Calculated properties

ωB97X-D3(BJ) predicts that gaseous SiMeEt⁻ (doublet, anion of: ethyl(methyl)silicon) has a zero-point energy of 2.718 eV.

ωB97X-D3(BJ) gives gaseous AlMe2(SiMe3)⁻ (doublet, anion of: dimethyl(trimethylsilyl)aluminium) a zero-point energy of 4.931 eV.